Calculated properties

compound & case & theory & remark & result \\
\hline
α-quartz SiO2(0001) with 9.7 geminal silanols per nm² & etch step (*O)2Si(OH)2 + H3PO4(g) → (*O)Si(OH)2(OPO(OH)2) + *OH (H3PO4 breaking the Si-O back bond), 1.44 nm² cell & r²SCAN+rVV10 & - & change in zero-point energy from the adsorbed reactant to the transition state 0.01 eV; ΔZPE (separated reactants → TS) 0.06 eV; zero-point energy correction to the adsorption energy prior to reaction 0.05 eV; change in zero-point energy from the separated reactants to the product 0.08 eV \\
MoCl₅ on amorphous Si₂N₂O with 1.7 NH₂/nm², 3.4 OH/nm² and 3.4 NH/nm² & 0.85 intact molecules per nm² & r²SCAN+rVV10 & one small patch, and a learned potential made the glass; the surface is metastable, as it has a lower form; a bond of the surface opens & E_def,surf 3.89 eV; energy cost of distorting the adsorbate from its free geometry to its adsorbed geometry 1.61 eV; interaction energy between the deformed adsorbate and the deformed surface -6.97 eV; E_ads,nl (nonlocal dispersion part of the adsorption energy) -0.50 eV; change in zero-point energy upon adsorption 0.02 eV; highest harmonic wavenumber of the adsorbate 392 cm⁻¹ \\